atomic H on RhSi(011) (MnP prototype, axes b < a < c, Si-terminated) precovered with 8.8 I per square nanometre, A = 1.58 nm² / RPBE//rev-vdW-DF2 (remark: the same calculation in rev-vdW-DF2 missed its lab check on clean surfaces) / H<sub>2</sub>(g)-referenced formation energy -0.07 eV / adsorption energy difference from the bare surface (positive if weaker) 0.15 eV
a Si vacancy near the interface of Si2N2O on Si(001), 3.5 Å into the Si from interface 2, at a site bonded to 4 Si, Fermi level at the VBM of Si, against Si / HSE06 (remark: one site in one model; includes a wider rearrangement of the stack; not checked against measurements) / E<sub>f</sub> (q = -2) 4.36 eV
N vacancy near the SiO<sub>2</sub>/Si<sub>3</sub>N<sub>4</sub> interface, with the Fermi level at the a-Si<sub>3</sub>N<sub>4</sub> VBM and N<sub>2</sub> molecules as reference state, 1.1 Å into a-SiO<sub>2</sub> from interface 1, 3 silicon neighbors / HSE06 (remark: one site in one model; the defect moves or rebonds away from this site; its rebonding leaves an atom further out short of a bond; not converged with the cell's size; not checked against measurements) / E<sub>f</sub> (q = 0) 2.63 eV
CH3C(O)O adsorbed on Ir(100) / rev-vdW-DF2 (remark: this method missed its lab check) / formation energy taking CH<sub>4</sub>(g), H<sub>2</sub>O(g) and H<sub>2</sub>(g) as reference states 1.22 eV
SiClI<sub>2</sub>* on Si-terminated Mo<sub>5</sub>Si<sub>3</sub>(110) / r2SCAN+rVV10//rev-vdW-DF2 (remark: the same calculation in rev-vdW-DF2 missed its lab check) / formation energy referenced to gas-phase HCl, SiH<sub>4</sub>, HI and H<sub>2</sub> -3.72 eV
Al(Me-amd) adsorbed on Al/Cu-terminated η2-CuAl(001) (axes b < c < a), Me-amd: N,N'-dimethylacetamidinate / RPBE//rev-vdW-DF2 (remark: the same calculation in rev-vdW-DF2 missed its lab check) / E<sub>f</sub> (vs. Al(s), CH<sub>4</sub>(g), NH<sub>3</sub>(g), H<sub>2</sub>(g)) 4.97 eV
O vacancy near the interface of SiO<sub>2</sub> on the polar faces of Al<sub>0.25</sub>Ga<sub>0.75</sub>N, 5.6 Å into the amorphous SiO2 from interface 1, the metal face, (0001), of Al0.25Ga0.75N against SiO2, at a site bonded to 2 Si, Fermi level at the VBM of Al0.25Ga0.75N, against O2 molecules / HSE06 (remark: one site in one model; not converged with the cell's size; not checked against measurements) / E<sub>f</sub> (q = +2) 0.68 eV / E<sub>f</sub> (q = +1) 3.47 eV
RuCl(CO) adsorbed on Al/Ru-terminated RuAl(110) / r2SCAN+rVV10//rev-vdW-DF2 (remark: the same calculation in rev-vdW-DF2 missed its lab check; the slab's lower magnetic state isn't used) / formation energy referenced to solid Ru and gas-phase CH<sub>4</sub>, H<sub>2</sub>O, HCl and H<sub>2</sub> 0.62 eV
Si adatom on Pt(111) / optB88-vdW//rev-vdW-DF2 (remark: the same calculation in rev-vdW-DF2 missed its lab check) / formation energy w.r.t. SiH<sub>4</sub>(g) + H<sub>2</sub>(g) -1.75 eV
interstitially incorporated H close to where the HfO<sub>2</sub>/SiO<sub>2</sub> stack meets a strained Si<sub>0.75</sub>Ge<sub>0.25</sub>(001) layer pseudomorphic to Si, 0.6 Å into the amorphous SiO2 from interface 4, the lower (001) face of Si0.75Ge0.25 against SiO2, bonded to 2 Si at charge +1, bonded to 1 Si at charge -1, Fermi level at the VBM of Si0.75Ge0.25, against H2 molecules / HISS (remark: one site in one model; not checked against measurements) / E<sub>f</sub> (q = -1) 1.94 eV
SiHCl<sub>2</sub>* on Si-terminated tetragonal MoSi<sub>2</sub>(112) with Br* preadsorbed at 6.5 nm⁻², A = 1.24 nm² / rev-vdW-DF2 (remark: this method missed its lab check on clean surfaces; the surface itself rearranges; the layer rearranges into a higher form than its reference, and a lower one may exist; the layer has a lower arrangement that the search missed) / formation energy taking HCl(g), SiH<sub>4</sub>(g) and H<sub>2</sub>(g) as reference states -1.73 eV
Si monovacancy near the interface between Al<sub>2</sub>O<sub>3</sub> and Si(001), 3.0 Å into the Si from interface 2, the lower (001) face of Si against Al2O3, at a site bonded to 4 Si, Fermi level at the VBM of Si, against Si / HSE06 (remark: one site in one model; a nearby site is lower; a lower state of another sort isn't counted; not checked against measurements) / E<sub>f</sub> (q = +1) 4.28 eV
interstitial O near the interface of orthorhombic Hf0.5Zr0.5O2(100) on amorphous SiO2, 1.0 Å into the amorphous SiO2 from interface 2, bonded to 1 O at charge +2, bonded to 1 Hf + 1 Si at charge -2, Fermi level at the VBM of orthorhombic Hf0.5Zr0.5O2, against O2 molecules / r²SCAN (remark: one site in one model; not checked against measurements) / E<sub>f</sub> (q = 0) 0.85 eV
SiH<sub>3</sub> on the (321) surface of molybdenum precovered with 5.4 silicon atoms per nm², A = 1.11 nm² / optB88-vdW//rev-vdW-DF2 (remark: the same calculation in rev-vdW-DF2 missed its lab check on clean surfaces; an adsorbed state may be short-lived) / formation energy w.r.t. SiH<sub>4</sub>(g) + H<sub>2</sub>(g) -1.71 eV / adsorption energy difference from the bare surface (positive if weaker) 0.53 eV
CCCHCHCC adsorbed on Ti<sub>5</sub>Si<sub>3</sub>(0001) exposing both Si and Ti atoms / optB88-vdW//rev-vdW-DF2 (remark: the same calculation in rev-vdW-DF2 missed its lab check; the program warned about an electronic state) / formation energy w.r.t. CH<sub>4</sub>(g) + H<sub>2</sub>(g) 6.58 eV
SiH<sub>2</sub>CH<sub>3</sub> adsorbed on a silicon-terminated C54 TiSi<sub>2</sub>(111) surface already carrying 3.7 N(CH<sub>3</sub>)<sub>2</sub> per square nanometer, A = 1.36 nm² / r2SCAN+rVV10//rev-vdW-DF2 (remark: the same calculation in rev-vdW-DF2 missed its lab check on clean surfaces) / formation energy taking CH<sub>4</sub>(g), SiH<sub>4</sub>(g) and H<sub>2</sub>(g) as reference states 0.22 eV / adsorption energy difference from the bare surface (positive if weaker) 0.52 eV
H_i close to the Ge(001)–SiO<sub>2</sub> boundary, 5.6 Å into the amorphous SiO2 from interface 2, bonded to 1 O at charge +1, bonded to 1 Si at charge -1, Fermi level at the VBM of Ge, against H2 molecules / r²SCAN (remark: one site in one model; its depth differs with its charge; not checked against measurements) / E<sub>f</sub> (q = +1) 0.70 eV
interstitial H in amorphous In-Sb oxide (In:Sb = 5:1), mean over sites, Fermi level at the conduction band minimum, against ½H2 / HSE06 (relaxed in HSE06) (remark: a learned potential made the glass; not checked against measurements) / E<sub>f</sub> (q = +1) -1.17 eV / energy of formation at charge -1, taking only the hydride form for charge -1 1.63 eV
N_O defect in a-Ga-Zn-O (Ga/Zn = 2/1), at an O site with original bond lengths of 1.80 and 1.84 Å (Ga–O) and 2.13 Å (Zn–O), E<sub>F</sub> at the CBM, relative to ½N<sub>2</sub> and ½O<sub>2</sub> / DD-PBE0 (remark: a learned potential made the glass; not checked against measurements, and a related check on crystals missed; a single hole may be bound too weakly; one site in one model; includes a lasting rearrangement of the glass) / E<sub>f</sub> (q = 0) 4.31 eV
interstitial O in amorphous In-Ga-Zn oxide (In:Ga:Zn = 1:3:6), at a site where it rests at charge 0 as a peroxide ion, with O bonded to Zn at 1.92 Å, Zn at 1.95 Å, Zn at 2.24 Å, and O bonded to Zn at 1.98 Å, Zn at 2.10 Å, Fermi level at the conduction band minimum, against ½O2 / DD-PBE0 (remark: a learned potential made the glass; not checked against measurements, and a related check on crystals missed; a single hole may be bound too weakly; one site in one model; includes a lasting rearrangement of the glass) / E<sub>f</sub> (q = -1) -0.75 eV
interstitial O near the a-Al<sub>2</sub>O<sub>3</sub>/a-In<sub>3</sub>GaZn<sub>2</sub>O<sub>8</sub> interface, 2.4 Å into the amorphous In3GaZn2O8 from interface 1, bonded to 2 Ga + 1 O at charge +2, bonded to 2 Ga + 1 Zn at charge -2, Fermi level at the VBM of amorphous In3GaZn2O8, against O2 molecules / HSE06 (remark: one site in one model; not converged with the cell's size; not checked against measurements) / E<sub>f</sub> (q = +2) -0.32 eV
H_i close to the Si(111)–Si<sub>3</sub>N<sub>4</sub> boundary, interface 2, 3.1 Å deep in a-Si<sub>3</sub>N<sub>4</sub>, charge +1 with 2 Si neighbours, charge -1 with 1 Si neighbours, Fermi energy at the silicon valence-band top, H<sub>2</sub>-molecule reservoir / HISS (remark: one site in one model; includes a wider rearrangement of the stack; not converged with the cell's size; not checked against measurements) / E<sub>f</sub> (q = +1) -2.97 eV
O_i near the SiO<sub>2</sub>/Si-strained Si<sub>0.5</sub>Ge<sub>0.5</sub>(001) interface, 2.4 Å into the amorphous SiO2 from interface 1, bonded to 2 Si at charge 0, bonded to 2 Si at charge -2, Fermi level at the VBM of Si0.5Ge0.5, against O2 molecules / HISS (remark: one site in one model; the defect moves or rebonds away from this site; its depth differs with its charge; not checked against measurements) / E<sub>f</sub> (q = -1) 1.23 eV
CoCl on the Al/Co-terminated (110) surface of CoAl at an initial Cl coverage of 6.6 atoms nm⁻², A = 0.91 nm² / RPBE//rev-vdW-DF2 (remark: the same calculation in rev-vdW-DF2 missed its lab check on clean surfaces) / formation energy relative to Co(s), HCl(g) and H<sub>2</sub>(g) 0.43 eV